DFT results

Within r2SCAN meta-GGA, a Be interstitial (Be_i) in orthorhombic Hf2B3 (No. 63) is found to have a net cell magnetic moment change ΔM for one added Be atom of 0.00 μ_B.

A Be interstitial (Be_i) in trigonal ordered CdTe0.8Se0.2 (No. 156) was studied in r²SCAN+rVV10, where its net cell magnetic moment change ΔM for one added Be atom equals 0.00 μ_B.

A Be interstitial (Be_i) in orthorhombic La3Co (No. 62) was studied in r2SCAN meta-GGA, where its net cell magnetic moment change ΔM for one added Be atom equals -1.36 μ_B.